DFT results

We ran DFT (r2SCAN) on TaZr<sub>2</sub>C<sub>2</sub> (C2/c) and found that its bulk modulus B is 190 GPa.
When KTe<sub>2</sub> (I4/mcm) is calculated with DFT (r2SCAN), the bulk modulus B is 20 GPa.
When LiRhCdSn (F-43m) is calculated with r2SCAN+rVV10, the bulk modulus B is 109 GPa.
We ran DFT (r2SCAN) on PaPdIn5 (P4/mmm) and found that its bulk modulus B is 81 GPa.
We ran DFT (r2SCAN) on In<sub>8</sub>Ag<sub>2</sub>As<sub>7</sub>Te<sub>3</sub> (Cm) and found that its bulk modulus B is 51 GPa.
When Cu<sub>2</sub>Mn<sub>3</sub>As<sub>3</sub>O<sub>12</sub> (C2/c) is calculated with r2SCAN+U, the bulk modulus B is 113 GPa.
We ran DFT (r2SCAN) on Na3Pd12Ag (Im-3m) and found that its bulk modulus B is 120 GPa.
When HAsO<sub>3</sub> (C2/c) is calculated with r2SCAN+D4, the bulk modulus B is 76 GPa.
We ran DFT (r2SCAN) on Ti<sub>8</sub>Na<sub>3</sub>N<sub>12</sub> (P-3m1) and found that its bulk modulus B is 144 GPa.
We ran r2SCAN+U on ilmenite-type CuVO3 (R-3) and found that its bulk modulus B is 167 GPa.
We ran r2SCAN+rVV10 on GaPtCu<sub>2</sub> (P4/mmm) and found that its bulk modulus B is 187 GPa.
We ran r2SCAN+rVV10 on Ti<sub>3</sub>CsO<sub>6</sub> (Immm) and found that its bulk modulus B is 81 GPa.